Computed values

- GaSrAsO in P63mc: r2SCAN+rVV10 average volume per atom 20.5 Å3/atom